Calculated properties

The Mo_V defect in hafnium niobium vanadium carbide Hf₂Nb₂VC₅ [R3m] (1 in 4) was studied in HSE12 (remark: doubtful: the cell isn't fully relaxed), where its density of states within about 0.4 eV of the Fermi energy equals 0.193 states/eV per atom. IrPdNi2Si2 [P4mm] was studied in PBEsol+SOC, where its density of states within about 0.4 eV of the Fermi energy equals 0.400 states/eV per atom. Within HLE17, HfCu8In3 [P1] is found to have a density of states within about 0.4 eV of the Fermi energy of 0.321 states/eV per atom. Within DFT-PBEsol, the neutral Ta_Zr defect in yttrium zirconium tantalum nitride Y₃Zr₃TaN₈ [R-3m] (30-atom cell) is found to have a density of states within about 0.4 eV of the Fermi energy of 0.193 states/eV per atom. A neutral Se vacancy in Hf6FeSe2 [P31m] (27-atom cell) was studied in DFT-PBEsol, where its density of states within about 0.4 eV of the Fermi energy equals 0.801 states/eV per atom. Within DFT-HSE06, a neutral Sr vacancy in Ba3Sr2Al5Sn [P-6m2] (33-atom cell) is found to have a density of states within about 0.4 eV of the Fermi energy of 0.383 states/eV per atom. Within MS-B86bl, GaSi3Sn4Bi4 [Cm] is found to have a density of states within about 0.4 eV of the Fermi energy of 0.502 states/eV per atom. A neutral Se vacancy in a sheet of La2SeSTe4 (32-atom cell) was studied in DFT-r2SCAN, where its density of states within about 0.4 eV of the Fermi energy equals 0.231 states/eV per atom.